Q: What does DFT-r2SCAN give for Nb2Pd [Fmmm] (-0.5% biaxial strain in the (100) plane)?
A: The distance from Nb to its farthest first-shell neighbor is 3.118 Å and the εzz (z normal to the (100) plane) is 0.725 %.

Task: estimate the DFT-r2SCAN result for fergusonite lanthanum orthoniobate [C2/c, No. 15] (biaxial ε∥ = +1.2%, (001) plane).
Answer: distance from Nb to its farthest first-shell neighbor 1.885 Å

Task: estimate the r²SCAN+D3(BJ) result for MoNbS6V [Cm, No. 8] (biaxial ε∥ = -2%, (001) plane).
Answer: distance from Nb to its farthest first-shell neighbor 2.435 Å and εzz (z normal to the (001) plane) 0.747 %

Q: What does DFT-r2SCAN give for NbRh5 [Cmmm, No. 65] (biaxial ε∥ = +2.4%, (001) plane)?
A: The distance from Nb to its farthest first-shell neighbor is 2.747 Å and the εzz (z normal to the (001) plane) is -2.224 %.

Q: What does DFT-r2SCAN give for Ta2NbSi [Ama2] (-0.5% biaxial strain in the (010) plane)?
A: The distance from Nb to its farthest first-shell neighbor is 3.140 Å and the εzz (z normal to the (010) plane) is 0.483 %.

Task: estimate the DFT-r2SCAN result for TaNbBi2 [Pmm2] (+1% biaxial strain in the (010) plane).
Answer: distance from Nb to its farthest first-shell neighbor 2.884 Å and εzz (z normal to the (010) plane) -1.346 %

Q: What does DFT-r2SCAN give for AuLiNb [Cmme, No. 67]?
A: The distance from Nb to its farthest first-shell neighbor is 3.054 Å.

Q: What does DFT-r2SCAN give for R-diniobium pentoxide [C2/m, No. 12] (-3% uniaxial deformation along [001])?
A: The distance from Nb to its farthest first-shell neighbor is 2.216 Å and the ⟨ε⊥⟩ is 0.533 %.

Task: estimate the DFT-r2SCAN result for CoIrNbRu [Pmmm, No. 47] (biaxial ε∥ = -1.6%, (001) plane).
Answer: distance from Nb to its farthest first-shell neighbor 2.704 Å and εzz (z normal to the (001) plane) 1.507 %

Q: What does DFT-r2SCAN give for GaNbRu3Ti [Amm2, No. 38] (-1.5% uniaxial deformation along [001])?
A: The distance from Nb to its farthest first-shell neighbor is 3.131 Å and the ⟨ε⊥⟩ is 0.474 %.

Task: estimate the DFT-PBEsol result for columbium (Nb) [Fddd, No. 70] (at 6 gigapascals).
Answer: distance from Nb to its farthest first-shell neighbor 2.970 Å and change in cell volume -3.123 %

Task: estimate the r²SCAN+D3(BJ) result for F2NbS2 [P-1, No. 2] (at 1 gigapascals).
Answer: distance from Nb to its farthest first-shell neighbor 2.140 Å and change in cell volume -2.909 %

Task: estimate the DFT-r2SCAN result for B4Nb3 [Immm, No. 71] (biaxial ε∥ = -1.6%, (100) plane).
Answer: distance from Nb to its farthest first-shell neighbor 2.523 Å and εzz (z normal to the (100) plane) 0.811 %

Task: estimate the r²SCAN+rVV10 result for TlNbOBr4 [C2] (at 4 GPa).
Answer: distance from Nb to its farthest first-shell neighbor 1.784 Å and change in cell volume -11.61 %

Q: What does DFT-r2SCAN give for NbPt3Ru6Ta2 [C2/m, No. 12] (at 8 gigapascals)?
A: The distance from Nb to its farthest first-shell neighbor is 2.752 Å and the change in cell volume is -2.494 %.

Task: estimate the DFT-r2SCAN result for Nb2PdSi2 [Immm, No. 71] (-1.5% uniaxial deformation along [100]).
Answer: distance from Nb to its farthest first-shell neighbor 3.314 Å and ⟨ε⊥⟩ 0.507 %